Calculated properties

Formula  Case  Method  Remark  Result
α-cristobalite SiO2(101) with 4.9 single silanols per nm²  Cl atom (bonded to Ta; Cl-Ta 2.35 Å; one of 4 alike) of intact adsorbed TaCl5, coverage 0.61 per nm²  r²SCAN on r²SCAN+rVV10 geometries  -  net Bader charge of the chlorine atom in the ground state -0.57 e; Cl Bader charge (core-hole state, incl. hole charge) 0.08 e; adsorbate's uptake of Bader electrons in response to core ionisation (overstates the charge transfer) 0.09; initial-state ΔBE(Cl 2p3/2) range across like atoms (max − min) 0.12 eV
bare monoclinic HfO2(001)  Cl atom (in Cl3Ti; bonded to Ti, and to Hf of the surface) of reacted TiCl4 (split into Cl3Ti (on Hf and O) and Cl (on Hf)), coverage 0.95 per nm²  r²SCAN on r²SCAN+rVV10 geometries  the surface is metastable, as it has a lower form; other products may be lower  net Bader charge of the chlorine atom in the ground state -0.62 e; Cl Bader charge (core-hole state, incl. hole charge) 0.05 e; adsorbate's uptake of Bader electrons in response to core ionisation (overstates the charge transfer) 0.26
Ir(111)-(2×2) with 0.25 ML of O in fcc sites  Cl atom (bonded to Si, and to Ir of the surface) of intact adsorbed Si2Cl6, coverage 0.98 per nm²  r²SCAN on r²SCAN+rVV10 geometries  at best metastable, as a reacted form is lower  net Bader charge of the chlorine atom in the ground state -0.68 e; Cl Bader charge (core-hole state, incl. hole charge) -0.07 e; adsorbate's uptake of Bader electrons in response to core ionisation (overstates the charge transfer) 0.38
Mo(110) (clean surface)  Cl atom (in Cl3W; bonded to W, and to 2 Mo of the surface; Cl-W 2.44 Å, Cl-surface Mo 2.60 to 2.65 Å) of the adsorbed product of the step WCl4* → WCl3* + Cl* (earlier: WCl5 dissociates at its bond to Cl), coverage 0.89 per nm²  r²SCAN on r²SCAN+rVV10 geometries  the product may have lower forms  net Bader charge of the chlorine atom in the ground state -0.65 e; Cl Bader charge (core-hole state, incl. hole charge) -0.12 e; adsorbate's uptake of Bader electrons in response to core ionisation (overstates the charge transfer) 0.68
hydroxylated α-Al2O3(1-102) (4.1 terminal OH/nm², 4.1 bridging OH/nm²)  Cl atom (in Cl3Hf; bonded to Hf) of the adsorbed product of the step O-H* + HfCl4 → O-HfCl3* + HCl, coverage 0.82 per nm²  r²SCAN on r²SCAN+rVV10 geometries  the product may have lower forms  net Bader charge of the chlorine atom in the ground state -0.64 e; Cl Bader charge (core-hole state, incl. hole charge) 0.09 e; adsorbate's uptake of Bader electrons in response to core ionisation (overstates the charge transfer) 0.23
bare Si(100), with buckled dimers (p(2×2))  Cl atom (bonded to Si of the surface; one of 2 alike) of reacted MoOCl4 (split into Cl2MoO (on Si) and 2 × Cl (on Si)), coverage 0.85 per nm²  r²SCAN on r²SCAN+rVV10 geometries  other products may be lower  net Bader charge of the chlorine atom in the ground state -0.75 e; Cl Bader charge (core-hole state, incl. hole charge) -0.03 e; adsorbate's uptake of Bader electrons in response to core ionisation (overstates the charge transfer) 0.19; initial-state ΔBE(Cl 2p3/2) range across like atoms (max − min) 0.17 eV
Ru(0001) (clean surface)  Cl atom (bonded to Si, and to Ru of the surface; one of 2 alike) of intact adsorbed Si(nPr)Cl3, coverage 0.99 per nm²  r²SCAN on r²SCAN+rVV10 geometries  at best metastable, as a reacted form is lower  net Bader charge of the chlorine atom in the ground state -0.74 e; Cl Bader charge (core-hole state, incl. hole charge) -0.14 e; adsorbate's uptake of Bader electrons in response to core ionisation (overstates the charge transfer) 0.47
bare Cu(111)  Cl atom (bonded to 3 Cu of the surface) of reacted Si(nPr)Cl3 (split into C3H7Cl2Si (on Cu) and Cl (on Cu)), coverage 1.14 per nm²  r²SCAN on r²SCAN+rVV10 geometries  other products may be lower  net Bader charge of the chlorine atom in the ground state -0.55 e; Cl Bader charge (core-hole state, incl. hole charge) -0.03 e; adsorbate's uptake of Bader electrons in response to core ionisation (overstates the charge transfer) 0.56